Ge(100)-(2×1), with one H on each dimer atom, etch step (*Ge)2(*GeH)GeF + HF(g) + NH3(g) → (*Ge)(*GeH)GeF2 + *GeH + NH3(g) (HF breaking the Ge-Ge back bond, with NH3 as the proton's relay), 1.28 nm² cell
functional: r2SCAN+rVV10
d(Ge–F) of the new bond in the product: 1.78 Å
d(Ge–H) of the new bond in the product: 1.54 Å